First-principles data

Au10TaV [Imm2] was studied in r2SCAN meta-GGA (remark: not the ground state), where its electronic DOS in a window of about ±0.4 eV centered on the Fermi energy equals 0.466 states/eV per atom, its spin polarisation in the vicinity of the Fermi level equals 6.41 % and its maximum atom-resolved spin moment equals 2.486 Bohr magnetons.
Within r2SCAN meta-GGA, Y2Rh4Al3Ga [Amm2] is found to have an electronic DOS in a window of about ±0.4 eV centered on the Fermi energy of 0.459 states/eV per atom, a maximum phonon frequency at Γ (simulation cell) of 371.1 cm-1 and a mixing energy relative to YRh2Ga2 and YRh2Al2 in the I4/mmm structure of -5.358 meV atom⁻¹.
Te [Fmmm] was studied in optB86b-vdW, where its electronic DOS in a window of about ±0.4 eV centered on the Fermi energy equals 0.701 states/eV per atom.
CrAu5 [Cmmm] (-1.5% biaxial strain in the (001) plane) was studied in r2SCAN meta-GGA, where its electronic DOS in a window of about ±0.4 eV centered on the Fermi energy equals 0.315 states/eV per atom, its maximum phonon frequency at Γ (simulation cell) equals 187.2 cm-1 and its maximum atom-resolved spin moment equals 3.944 Bohr magnetons.
Within r²SCAN+D3(BJ), ordered Sn2Se2.5S0.5 [P2/m] is found to have an electronic DOS in a window of about ±0.4 eV centered on the Fermi energy of 0.363 states/eV per atom, a maximum phonon frequency at Γ (simulation cell) of 219.4 cm-1 and a mixing energy relative to Sn2Se3 and Sn2S3 in the R-3m structure of 0.215 meV atom⁻¹.
Within HSE06 hybrid DFT, Zr8Co2NiPd [P422] is found to have an electronic DOS in a window of about ±0.4 eV centered on the Fermi energy of 0.853 states/eV per atom.
ordered TaMo1.5W0.5 [Cmmm] was studied in r²SCAN-L, where its electronic DOS in a window of about ±0.4 eV centered on the Fermi energy equals 0.546 states/eV per atom and its mixing energy relative to Ta5W and Mo5W in the Cmmm structure equals -144.3 meV atom⁻¹.
ordered Ta0.5Nb1.5Ru [Amm2] was studied in HSE06 hybrid DFT, where its electronic DOS in a window of about ±0.4 eV centered on the Fermi energy equals 0.599 states/eV per atom, its maximum phonon frequency at Γ (simulation cell) equals 270.8 cm-1 and its mixing energy relative to Ta2Ru and Nb2Ru in the I4/mmm structure equals -3.427 meV atom⁻¹.
MoRu9W2 [P-3m1] was studied in DFT (PBEsol), where its electronic DOS in a window of about ±0.4 eV centered on the Fermi energy equals 0.891 states/eV per atom, its G_VRH equals 187.0 GPa, its Young's modulus E in the Hill approximation equals 473.2 GPa, its stiffness matrix element C11 equals 625.8 GPa, its stiffness matrix element C12 equals 213.0 GPa and its stiffness matrix element C13 equals 170.5 GPa.
Ag2Au5Cd [Immm] was studied in r2SCAN meta-GGA, where its electronic DOS in a window of about ±0.4 eV centered on the Fermi energy equals 0.283 states/eV per atom, its maximum phonon frequency at Γ (simulation cell) equals 155.4 cm-1 and its mixing energy relative to Au3Ag and Cd3Ag in the Cmmm structure equals -67.97 meV atom⁻¹.
NbRu6Si4W [I4/mmm] was studied in HSE06 hybrid DFT, where its electronic DOS in a window of about ±0.4 eV centered on the Fermi energy equals 0.346 states/eV per atom and its maximum phonon frequency at Γ (simulation cell) equals 436.5 cm-1.
Within PBEsol+D3(BJ), ordered Ga2.5Al0.5P2Bi [Pmm2] is found to have an electronic DOS in a window of about ±0.4 eV centered on the Fermi energy of 0.065 states/eV per atom.